| formula | case | method | result |
|---|---|---|---|
| gaseous P(SH)3⁺ | doublet, cation of: tris(sulfanyl)phosphine | ωB97X-D3(BJ) | centre-to-ligand P–S distance 2.037 Å; θ(S–P–S) 110 deg |
| gaseous P(SH)⁺ | doublet, cation of: (sulfanyl)phosphorus | ωB97X-D3(BJ) | R_P–S 1.944 Å |